Bi5SbS2Te7 (Cm) | MACE-MPA-0+D3(BJ) (machine-learned potential) | volume 31.8 Å³ per atom